Calculated properties

[revTPSS] orthorhombic In₂Al₂P₃As (Cmm2), neutral aluminum-on-indium antisite, vs. pure elements, 32 atoms/cell (remark: doubtful: it includes the strain energy of another functional's geometry): defect formation enthalpy ΔH_f = -0.80 eV
[r2SCAN+SOC] tetragonal Au₁₄ZnIn (P4/mmm), neutral hydrogen interstitial, vs. pure elements, 32 atoms/cell (remark: doubtful: it includes the strain energy of another functional's geometry): defect formation enthalpy ΔH_f = 0.83 eV